{"formula": "Sr2AlO3H", "sg": "I4mm", "case": "(110) in-plane biaxial strain of +3%, no out-of-plane cell relaxation", "xc": "r2SCAN", "nearest-neighbor distance averaged over all atoms [Å]": 2.165, "minimum distance from Sr to its nearest neighbors [Å]": 2.543, "first-shell Sr bond distance (max.) [Å]": 2.781}